Hg3Zn3SeTe5 [P3m1] was studied in WC (remark: doubtful: it includes the strain energy of another functional's geometry), where its formation energy equals -0.23 eV/atom.
Within PBEsol, BiRuSr2O6 [P4/mmm, tetragonal] (in the unit cell of Sr2RuNbO6) is found to have a mean distance to the nearest neighbour of 2.102 Å and a mean distance from the Bi site to its 6 nearest neighbours of 2.004 Å.
A sheet of SnHfS2Se2 was studied in r2SCAN (remark: doubtful), where its ionization energy equals 6.32 eV.
Within r2SCAN, Ge2ZrSiO6 [P4/mmm, tetragonal] is found to have a mean electron effective mass of 0.24 m_e.
ZnO [F-43m, cubic] was studied in LDA, where its density equals 5.948 g/cm³, its mean distance to the nearest neighbour equals 1.947 Å, its lattice constant a equals 4.496 Å and its shortest distance from Zn to another atom equals 1.947 Å. As measured, ZnO (F-43m) has a = 4.463 Å (zinc blende). As measured, ZnO (zincite, P63mc) has a density of 5.6 g/cm³.
Within PET-OMat-S+D3(BJ) (machine-learned potential), InY2N3 [Immm, orthorhombic] is found to have a volume of 13.9 Å³/atom.
Within PBE, a sheet of Sc4O3Se3 is found to have an ionization energy of 5.48 eV.
Within PBEsol, SnAuIn3 [Cm, monoclinic] ((001) in-plane biaxial strain of -2.4%) is found to have a volume of 23.6 Å³/atom.
CrW4 [R-3m, rhombohedral] ((11-20) in-plane biaxial strain of -3%, no out-of-plane cell relaxation) was studied in PBE, where its theoretical band gap equals 0.00 eV.
EuPt4Ge12 [Im-3] was studied in PBE+U, where its largest spin moment on one atom equals 6.720 μB.
MgCd3Zn3O7 [Cm] (-1.6% uniaxial strain along [001]) was studied in PBE, where its volume equals 14.1 Å³/atom.
Within PBE, FeCsS2 [Immm, orthorhombic] (remark: doubtful: it relaxed to a cell whose proportions differ from the given one's by over 8%) is found to have a mean electron effective mass of 3.08 m_e.